Calculated properties

Compound & System & Theory & Remark & Stable charge state across the Al0.25Ga0.75N band gap [e] \\
\hline
Zn_Ga substituent at a Ga dangling-bond site with three N back-bonds near the Si3N4/polar-Al0.25Ga0.75N interfaces & 0.6 Å into the Al0.25Ga0.75N from interface 1, the metal face, (0001), of Al0.25Ga0.75N against Si3N4 & r2SCAN & one site in one model; shallow levels aren't counted & 0.00 \\